DFT results

| compound | space group | case | method | remark | electron band mass [mₑ] |
|---|---|---|---|---|---|
| rhombohedral In<sub>5</sub>Cl<sub>9</sub> | R-3c | at 6 GPa | GGA-PBEsol | - | 0.46 |
| tetragonal Cs<sub>2</sub>BaPbBr<sub>6</sub> | P4/mmm | - | PBE+D3 | - | 0.29 |
| orthorhombic ordered Tl<sub>3</sub>Si<sub>0.5</sub>Ge<sub>0.5</sub>F<sub>7</sub> | Cmmm | (100)-plane biaxial strain: +2.4% | r2SCAN meta-GGA | - | 0.50 |
| orthorhombic ordered Mg<sub>0.75</sub>Hg<sub>0.25</sub>S<sub>0.25</sub>Te<sub>0.75</sub> | Pmm2 | [100] axis strained uniaxially by +1% | GGA-PBEsol | - | 0.15 |
| orthorhombic ordered Ba<sub>0.5</sub>Ca<sub>0.5</sub>HfO<sub>3</sub> | Amm2 | - | DFT-LDA | - | 0.63 |
| orthorhombic GeZr<sub>2</sub>O<sub>6</sub> | C222 | in the unit cell of GeTi<sub>2</sub>O<sub>6</sub> | DFT-LDA | - | 0.62 |
| orthorhombic ordered W<sub>0.75</sub>Mo<sub>0.25</sub>O<sub>3</sub> | Pmm2 | +2.4% strain along [010], no Poisson relaxation | GGA-PBE | doubtful | 0.24 |
| trigonal CdZn<sub>2</sub>S<sub>3</sub> | P3m1 | (0001)-plane biaxial strain: +0.8% | GGA-PBE | - | 0.16 |